DFT results

formula  symmetry  theory  modulus of rigidity [GPa]  tensile modulus [GPa]
Sc3NbFe6Al2  Cm  DFT (PBEsol)  72  187
Mo1 Nb1 O4  I4₁md, no. 109  r2SCAN+U  82  219
B11 Ba1 C1 Na1  Imm2, no. 44  r2SCAN+rVV10  122  290
Co1 Ir4 Mn3  P6₃/mmc, no. 194  r2SCAN meta-GGA  120  304
Be8 Co2 Mg1 Si1  R3m, no. 160  r2SCAN meta-GGA  156  346
Fe3H  P-4m2  r2SCAN meta-GGA  59  158
Bi1 Mn2 Sn1  Pnma, no. 62  r2SCAN meta-GGA  30  78
F2 Fe1 Mo1 N4 Si2  Cm, no. 8  r2SCAN+rVV10  59  147
Co1 Ga1 Ni3 Ti2 Zn1  R3m, no. 160  r2SCAN meta-GGA  64  172
Ni2B  I4/mcm  r2SCAN meta-GGA  113.6  300
tungsten digermanide  I4/mmm, no. 139  r2SCAN meta-GGA  156  368
F3 Fe3 O5 Ti1  Pm, no. 6  r2SCAN+U  77  199
germanium(II) sulfide  P2₁3, no. 198  r2SCAN meta-GGA  13.4  34.9
Al1 Fe3 Ti2  R3̄m, no. 166  DFT (PBEsol)  94  241
Cd2 Cu4 Hf2 Ni3 Zn1  P6₃mc, no. 186  r2SCAN meta-GGA  72  187
Al2 Fe5 Os1  Immm, no. 71  r2SCAN meta-GGA  65  174
Ag1 Ge1 I1 O6  P312, no. 149  r2SCAN+rVV10  34  92
Fe4 Mo5 Na9 O28 P1  R3m, no. 160  r2SCAN+U  33  87
Cu3In3Ga2P2S6  P-42c  r2SCAN+rVV10  33  87
CrTa17N9  Cm  r2SCAN meta-GGA  145  372
Na1 Ni5 O15 Sr5  C2, no. 5  r2SCAN+U  54  139
Fe1 Ru4 Si1  P6̄m2, no. 187  r2SCAN meta-GGA  132  339
zinc tin antimonide  Pmma, no. 51  r2SCAN+rVV10  25  65
ScTiFe2  Cmcm  DFT (PBEsol)  74  193